CCSD(T) with measured sublimation enthalpies gives the reaction Ru(cymene)(chd)(g) + 43 O3(g) → Ru(s) + 16 CO2(g) + 43 O2(g) + 11 H2O(g) (chd: 1,3-cyclohexadiene, cymene: p-cymene) a reaction enthalpy at 298 K of -158.50 eV.

ωB97M(2) with measured sublimation enthalpies and rev-vdW-DF2's formation energy of the solid predicts that the reaction of gaseous Ti(C6H6)2 with 2 SiH4(g) to give solid TiSi2, 2 C6H6(g) and 4 H2(g) (remark: the same calculation in ωB97M-V missed its lab check) has a reaction enthalpy at 298 K of -2.08 eV.

CCSD(T) with measured sublimation enthalpies and rev-vdW-DF2's formation energy of the solid predicts that the reaction 2 RuCp2(g) + 3 SiH2I2(g) → Ru2Si3(s) + 10 C2H2(g) + 3 H2(g) + 3 I2(g) has a reaction enthalpy at 298 K of 19.81 eV.

ωB97M-V with measured sublimation enthalpies gives the reaction 1/2 [RhCl(PF3)2]2(g) + 1/4 Si2H6(g) → Rh(s) + 2 PF3(g) + 1/2 SiCl2(g) + 3/4 H2(g) (remark: this method missed its lab check) a reaction enthalpy at 298 K of 0.45 eV.

ωB97M-V with measured sublimation enthalpies and rev-vdW-DF2's formation energy of the solid gives the reaction Ru(dmbd)(CO)3(g) + 2 [Al(CH3)2Cl]2(g) → RuAl2(s) + 2 Al(CH3)Cl2(g) + dmbd(g) + 3 CO(g) + 6 CH3(g) (dmbd: 2,3-dimethylbutadiene) (remark: this method missed its lab check) a reaction enthalpy at 298 K of 13.00 eV.

ωB97M(2) with measured sublimation enthalpies and rev-vdW-DF2's formation energy of the solid predicts that the reaction TiCl4(g) + 7/2 [AlI3]2(g) + 13/2 H2(g) → Al3Ti(s) + 4 AlClI2(g) + 13 HI(g) (remark: the same calculation in ωB97M-V missed its lab check) has a reaction enthalpy at 298 K of 14.58 eV.

ωB97M(2) with measured sublimation enthalpies predicts that the reaction MoO2F2(g) + 6 HCOOH(g) → Mo(s) + 6 CO2(g) + 3 H2(g) + 2 H2O(g) + 2 HF(g) (remark: the same calculation in ωB97M-V missed its lab check) has a reaction enthalpy at 298 K of -1.21 eV.

ωB97M(2) with measured sublimation enthalpies and rev-vdW-DF2's formation energy of the solid predicts that the reaction Co(EtCp)2(g) + 2 SiH3N(CH3)2(g) → CoSi2(s) + 2 cyclo[C(CHCH3)CHCHCHCH](g) + 2 HN(CH3)2(g) + 3 H2(g) (remark: the same calculation in ωB97M-V missed its lab check) has a reaction enthalpy at 298 K of 2.25 eV.

CCSD(T) with measured sublimation enthalpies and rev-vdW-DF2's formation energy of the solid predicts that the reaction Ta((CH3)3CN)(N(CH3)2)3(g) + 2 SiH4(g) → TaSi2(s) + CH3C(CH2)CH3(g) + 2 CH3NCH2(g) + 2 HCN(g) + 15/2 H2(g) has a reaction enthalpy at 298 K of 4.95 eV.

ωB97M-V with measured sublimation enthalpies and rev-vdW-DF2's formation energy of the solid gives the reaction MoF6(g) + 7/2 SiH3N(CH3)2(g) → MoSi2(s) + 3/2 SiF4(g) + 7/2 CH3NCH2(g) + 7 H2(g) (remark: this method missed its lab check) a reaction enthalpy at 298 K of -5.40 eV.

CCSD(T) with measured sublimation enthalpies and rev-vdW-DF2's formation energy of the solid gives the net deposition reaction Ni(CO)4 (g) + 4 SiH3Cl (g) -> NiSi2 (s) + 2 SiCl2 (g) + 4 CO (g) + 6 H2 (g) a reaction enthalpy at 298 K of 3.18 eV.

ωB97M-V with measured sublimation enthalpies and rev-vdW-DF2's formation energy of the solid gives the reaction 5 [AlH(CH3)2]2(g) + TiI4(g) → TiAl2(s) + 4 Al(CH3)3(g) + 4 Al(CH3)2I(g) + 5 H2(g) (remark: this method missed its lab check) a reaction enthalpy at 298 K of 0.51 eV.

ωB97M(2) with measured sublimation enthalpies and rev-vdW-DF2's formation energy of the solid predicts that the reaction Cu(P(CH3)3)(acac)(g) + 3/2 [Al(N(CH3)2)3]2(g) + 7/2 H2(g) → CuAl2(s) + Al(N(CH3)2)2(acac)(g) + P(CH3)3(g) + 7 HN(CH3)2(g) (acac: acetylacetonate) (remark: the same calculation in ωB97M-V missed its lab check) has a reaction enthalpy at 298 K of 3.03 eV.

ωB97M-V with measured sublimation enthalpies and rev-vdW-DF2's formation energy of the solid predicts that the reaction 3 MoH2Cp2(g) + 1/2 Si2H6(g) → Mo3Si(s) + 6 CpH(g) + 3/2 H2(g) (remark: this method missed its lab check) has a reaction enthalpy at 298 K of -2.65 eV.

ωB97M(2) with measured sublimation enthalpies gives Ta(s) formation from TaF5(g) and 5 Al(CH3)3(g) with 5 Al(CH3)2F(g) and 5 CH3(g) as by-products (remark: the same calculation in ωB97M-V missed its lab check) a reaction enthalpy at 298 K of 6.76 eV.

ωB97M(2) with measured sublimation enthalpies gives the reaction Ni(acac)2(g) + 2 Al(CH3)3(g) → Ni(s) + 2 Al(acac)(CH3)2(g) + C2H2(g) + 2 H2(g) (acac: acetylacetonate) (remark: the same calculation in ωB97M-V missed its lab check) a reaction enthalpy at 298 K of -1.27 eV.

ωB97M-V with measured sublimation enthalpies and rev-vdW-DF2's formation energy of the solid predicts that the reaction NiCp(NO)(g) + AlH(CH3)2(g) → NiAl(s) + CpH(g) + HCN(g) + CO(g) + 5/2 H2(g) (remark: this method missed its lab check) has a reaction enthalpy at 298 K of -2.38 eV.

CCSD(T) with measured sublimation enthalpies predicts that the reaction Ir(C2H4)2Cp(g) + 20 N2O(g) → Ir(s) + 9 CO2(g) + 9/2 H2(g) + 20 N2(g) + 2 H2O(g) has a reaction enthalpy at 298 K of -61.63 eV.

ωB97M(2) with measured sublimation enthalpies and rev-vdW-DF2's formation energy of the solid gives the net deposition reaction W(CH3)6 (g) + 2 SiH3N(CH3)2 (g) -> WSi2 (s) + 2 CH3NCH2 (g) + 4 H2 (g) + 6 CH3 (g) (remark: the same calculation in ωB97M-V missed its lab check) a reaction enthalpy at 298 K of 8.38 eV.

CCSD(T) with measured sublimation enthalpies and rev-vdW-DF2's formation energy of the solid gives the reaction 5 Ta((CH3)3CN)(N(CH3)2)3(g) + 29/2 Si2Cl6(g) → Ta5Si3(s) + 5 CH3C(CH2)CH3(g) + 10 CH3NCH2(g) + 26 SiCl2(g) + 10 HCN(g) + 35 HCl(g) a reaction enthalpy at 298 K of 95.25 eV.

CCSD(T) with measured sublimation enthalpies and rev-vdW-DF2's formation energy of the solid gives the reaction 3 Ir(acac)(CO)2(g) + 10 SiH3Cl(g) → Ir3Si5(s) + 3 CH3C(O)CHCCH2(g) + 5 SiCl2(g) + 3/2 CO2(g) + 9/2 CO(g) + 15 H2(g) + 3/2 H2O(g) (acac: acetylacetonate) a reaction enthalpy at 298 K of 7.96 eV.

ωB97M(2) with measured sublimation enthalpies and rev-vdW-DF2's formation energy of the solid predicts that the reaction 2 Ni(CO)4(g) + 3 SiH2Cl2(g) → Ni2Si(s) + 2 SiHCl3(g) + 8 CO(g) + 2 H2(g) (remark: the same calculation in ωB97M-V missed its lab check) has a reaction enthalpy at 298 K of 6.13 eV.

CCSD(T) with measured sublimation enthalpies and rev-vdW-DF2's formation energy of the solid predicts that the reaction Pt(CH3)2(CO)2(g) + 1/3 Si3H8(g) → PtSi(s) + 2 CO(g) + 4/3 H2(g) + 2 CH3(g) has a reaction enthalpy at 298 K of 1.43 eV.

ωB97M(2) with measured sublimation enthalpies and rev-vdW-DF2's formation energy of the solid gives the reaction Ti(N(CH3)2)3Cp(g) + Al(CH3)3(g) → TiAl(s) + 15/4 C2H4(g) + 3 HCN(g) + 7/2 CH4(g) (remark: the same calculation in ωB97M-V missed its lab check) a reaction enthalpy at 298 K of 4.83 eV.